When an O atom (of a hydroxyl; neighbours Ga at 1.88 Å (which has 4 O), Zn at 2.09 Å (5 O), Zn at 2.25 Å (5 O); H at 0.974 Å; 0.97 Å from the defect) at interstitial H (charge +1; as a hydroxyl; nearest metals Ga at 2.4 Å, Zn at 2.5 Å, Zn at 2.7 Å, Zn at 2.8 Å and Ga at 3.0 Å) in InGaZnO4 in the amorphous phase (convolved with a 1 eV broadening function, energies calibrated on the observed peak of ZnO) is calculated with r²SCAN with a full core hole (remark: not checked against measurements; a learned potential made the glass), the oxygen K-edge photoabsorption cross section at peak 1 of 2 is 1.94 Mb and the O K-edge XAS peak cross-section (peak 2 of 2) is 0.70 Mb.